{"compound": "Ta2Co3Si", "space_group": "P63/mmc", "method": "r2SCAN meta-GGA", "bulk modulus [GPa]": 265}
{"compound": "Zr4C3S", "space_group": "P63/mmc", "method": "DFT (PBE)", "bulk modulus [GPa]": 187}
{"compound": "K2CuPdCl5", "space_group": "P4/mmm", "method": "r2SCAN meta-GGA", "bulk modulus [GPa]": 33}
{"compound": "Zr2P2SeS", "space_group": "P4mm", "method": "r2SCAN meta-GGA", "bulk modulus [GPa]": 46}
{"compound": "CuGa5S4", "space_group": "I-4", "method": "r2SCAN meta-GGA", "bulk modulus [GPa]": 66}
{"compound": "BaSrTiGeO6", "space_group": "R3m", "method": "r2SCAN meta-GGA", "bulk modulus [GPa]": 181}
{"compound": "PdUO4", "space_group": "P21/c", "method": "r2SCAN meta-GGA", "bulk modulus [GPa]": 111}
{"compound": "TmMgIn", "space_group": "P-62m", "method": "DFT (PBE)", "bulk modulus [GPa]": 56}
{"compound": "KBaTa2O6", "space_group": "Fm-3m", "method": "DFT (PBE)", "bulk modulus [GPa]": 184}
{"compound": "ReCoB", "space_group": "P-62m", "method": "r2SCAN meta-GGA", "bulk modulus [GPa]": 352}
{"compound": "MgBe2N2", "space_group": "Fddd", "method": "DFT (PBE)", "bulk modulus [GPa]": 177}
{"compound": "RbCuF2", "space_group": "Pa-3", "system": "without spin polarization", "method": "r2SCAN meta-GGA", "bulk modulus [GPa]": 16}
{"compound": "Mn11SiO24", "space_group": "Cmmm", "method": "r2SCAN+U", "bulk modulus [GPa]": 253}
{"compound": "GaN", "experiment": "bulk modulus 210 GPa (wurtzite, 300 K, adiabatic, from the measured elastic constants)", "method": "DFT (PBE)", "bulk modulus [GPa]": 173}
{"compound": "V3Re5B4", "space_group": "Amm2", "method": "r2SCAN meta-GGA", "bulk modulus [GPa]": 349}
{"compound": "Li3HS", "space_group": "P63/mmc", "method": "DFT (PBE)", "bulk modulus [GPa]": 35}